Computed values

LAK on r²SCAN geometries predicts that an O atom (bonded to 2 Ga and 1 Zn; 2.94 Å from the defect) at an O vacancy holding two H (charge 0; as two H on metals; the missing O was bonded to 2 Ga and 1 Zn; nearest metals Ga at 1.7 Å, Zn at 1.9 Å, Ga at 2.9 Å, Zn at 3.4 Å and Zn at 3.6 Å) in non-crystalline Ga-Zn oxide of metal composition Ga:Zn = 1:5 (remark: such values missed their lab check; a learned potential made the glass; includes a lasting rearrangement of the glass) has a quadrupole coupling C_Q of ¹⁷O of 4.55 MHz.
ωB97M-V/SMD//B3LYP-D4 gives the second transition state in the aqueous cleavage of the Ge-Ge bond of Ge(GeH3)(OH)2-GeH3 (a cluster model of germanium) by water (helped by HF) (3 further explicit waters, etchant at 1 mol/L, direct path with no adduct; at this point: 2 H transfers) an intrinsic atomic orbital charge on the central Ge of 1.33 e and an intrinsic atomic orbital charge on the leaving Ge of -0.33 e.
HISS predicts that an N vacancy near the interface of Al2O3 on Al0.25Ga0.75N(0001) (1.5 Å into the Al0.25Ga0.75N from interface 1, the Ga face, (0001), of Al0.25Ga0.75N against Al2O3, total charge +2, reaction: H in the N vacancy → the vacancy + H on a nearby anion) (remark: one path at one site in one model; not checked against measurements) has a forward barrier of 1.98 eV.
DFT (r2SCAN) gives a vacant gallium site in monoclinic GaInO4Zn (P2/m) (cation-ordered structure, total magnetic moment 0 μB for q = -1 and 1 μB for q = -2, metastable configuration at q = -1) (remark: one charge is never the lowest (negative U); the same atoms are lower as another defect; a lower electronic state was found; less sure for a partly filled level; such barriers missed their lab check, and real ones can be far lower) a classical capture barrier from the configuration-coordinate curves (electron capture at charge -1) of 0.79 eV, a Marcus capture barrier (electron capture at charge -1) of 0.90 eV and a Marcus capture barrier (hole capture at charge -2) of 0.01 eV.